- SiBr2CH3* → SiBrCH3* + Br* on the Si-terminated Mo5Si3(110) surface: harmonic transition-state theory on rev-vdW-DF2 (remark: this method missed its lab check on barriers; the saddle is mainly another motion than the bond's breaking) log10 of the forward rate constant in s⁻¹ at 200 °C 10.7, log10 of the forward rate constant in s⁻¹ at 300 °C 11.0, log10 of the forward rate constant in s⁻¹ at 400 °C 11.3, log10 kb (s⁻¹ per site, unit coverages) at 300 °C 2.4
- (001) superlattice composed of the perovskites SrZrO3 and BaZrO3, 1 and 1 cation planes in turn, stress-free, space group P21/m, pseudocubic axes a ≤ b: PBEsol on r2SCAN+rVV10 geometries (remark: this method missed its lab check; its symmetry isn't settled) electronic contribution to the permittivity along a 4.79, high-frequency dielectric constant along b 4.84, high-frequency dielectric constant along c 4.80
- gaseous Mo(CH2CHCHCH2)2: r2SCAN-D4//ωB97X-D3(BJ) ES − ET 23.2 kJ/mol
- monoclinic ZrO2 (P21/c), Si on Zr's site next to Ta on Zr's site, charge 0, spin 1/2, about C1 symmetry, nucleus: Ta with 7 O at 1.95 to 2.27 Å, part of the defect, 3.74 Å from the atom with the most spin: r2SCAN on HSE06 geometries (remark: transition-metal guests' couplings missed their lab check; this charge is never the stable one; the isotropic part lacks core polarization; in a test radical the isotropic part was over 25% off the all-electron value) ¹⁸¹Ta anisotropic hyperfine parameter b (A∥ = a + 2b) -1.04 MHz